Simulation summary

* Ru₂CrNb₃ (Cmmm): r²SCAN unscreened Drude plasma energy 3.96 eV, minimum Drude plasma frequency over polarization directions 3.72 eV, lowest plasmon excitation energy 10.72 eV, total solar absorptance of an opaque surface 38 %, visible transmittance T_vis at a film thickness of 10 nm 11 %, hyperbolic spectral bandwidth Δ(ħω) 0.00 eV
* Mg8Zn3Ga2 (Cmmm): r²SCAN unscreened Drude plasma energy 5.17 eV, minimum Drude plasma frequency over polarization directions 4.96 eV, lowest plasmon excitation energy 11.75 eV, plasmonic FOM (−Re ε/Im ε) at 633 nm 0.26, total solar absorptance of an opaque surface 30 %, visible transmittance T_vis at a film thickness of 10 nm 15 %
* Zn₅Zr₃ (Amm2): r²SCAN unscreened Drude plasma energy 3.18 eV, minimum Drude plasma frequency over polarization directions 2.85 eV, lowest plasmon excitation energy 14.56 eV, plasmonic FOM (−Re ε/Im ε) at 633 nm 0.05, total solar absorptance of an opaque surface 42 %, visible transmittance T_vis at a film thickness of 10 nm 23 %
* Pb₃Ca (Pm3̄m): r²SCAN unscreened Drude plasma energy 4.62 eV, lowest plasmon excitation energy 12.44 eV, plasmonic FOM (−Re ε/Im ε) at 633 nm 1.9, total solar absorptance of an opaque surface 18 %, visible transmittance T_vis at a film thickness of 10 nm 23 %, average interband dielectric loss factor ε″ over the 800–2500 nm band 90
* BaIrCuZn (R3m): r²SCAN unscreened Drude plasma energy 4.16 eV, minimum Drude plasma frequency over polarization directions 2.38 eV, lowest plasmon excitation energy 9.43 eV, plasmonic FOM (−Re ε/Im ε) at 633 nm 0.08, total solar absorptance of an opaque surface 46 %, visible transmittance T_vis at a film thickness of 10 nm 30 %
* AuNi₃Hf₂ (P4mm): r²SCAN unscreened Drude plasma energy 4.07 eV, minimum Drude plasma frequency over polarization directions 3.13 eV, lowest plasmon excitation energy 11.77 eV, total solar absorptance of an opaque surface 52 %, visible transmittance T_vis at a film thickness of 10 nm 31 %, hyperbolic spectral bandwidth Δ(ħω) 0.00 eV
* PtRhYSi₂ (P4/nmm): r²SCAN unscreened Drude plasma energy 4.10 eV, minimum Drude plasma frequency over polarization directions 2.33 eV, lowest plasmon excitation energy 18.63 eV, plasmonic FOM (−Re ε/Im ε) at 633 nm 0.02, total solar absorptance of an opaque surface 45 %, visible transmittance T_vis at a film thickness of 10 nm 32 %
* Pd₃Mg (P6₃/mmc): r²SCAN unscreened Drude plasma energy 4.72 eV, minimum Drude plasma frequency over polarization directions 4.09 eV, lowest plasmon excitation energy 7.22 eV, plasmonic FOM (−Re ε/Im ε) at 633 nm 0.26, total solar absorptance of an opaque surface 35 %, visible transmittance T_vis at a film thickness of 10 nm 25 %
* Sc6IrP2 (P-62m): r²SCAN unscreened Drude plasma energy 2.02 eV, minimum Drude plasma frequency over polarization directions 1.44 eV, lowest plasmon excitation energy 15.08 eV, plasmonic FOM (−Re ε/Im ε) at 633 nm 0.23, total solar absorptance of an opaque surface 50 %, visible transmittance T_vis at a film thickness of 10 nm 43 %
* SnGaAu₄ (C2/m): r²SCAN unscreened Drude plasma energy 7.19 eV, minimum Drude plasma frequency over polarization directions 6.60 eV, lowest plasmon excitation energy 10.28 eV, plasmonic FOM (−Re ε/Im ε) at 633 nm 0.84, total solar absorptance of an opaque surface 25 %, visible transmittance T_vis at a film thickness of 10 nm 22 %
* Ni₂SrP₂ (P4/nmm): r²SCAN unscreened Drude plasma energy 4.27 eV, minimum Drude plasma frequency over polarization directions 2.81 eV, lowest plasmon excitation energy 16.56 eV, plasmonic FOM (−Re ε/Im ε) at 633 nm 0.46, total solar absorptance of an opaque surface 44 %, visible transmittance T_vis at a film thickness of 10 nm 48 %
* Sc5IrPt4 (P4/mmm): r²SCAN unscreened Drude plasma energy 6.29 eV, minimum Drude plasma frequency over polarization directions 5.60 eV, lowest plasmon excitation energy 12.18 eV, plasmonic FOM (−Re ε/Im ε) at 633 nm 0.98, total solar absorptance of an opaque surface 35 %, visible transmittance T_vis at a film thickness of 10 nm 54 %